Calculations on an O vacancy in the interfacial region between Al2O3 and the In-terminated InP(001) substrate (3.3 Å into the amorphous Al2O3 from interface 2, the lower cation-terminated (001) face of InP against Al2O3, at a site bonded to 3 Al) with TASK (remark: one site in one model; a nearby site is lower; a lower state of another sort isn't counted; includes a wider rearrangement of the stack; a lower structure may be missing; the same calculation in HSE06 missed its lab check) yield a (+2/0) charge transition level above the VBM of InP of 1.76 eV.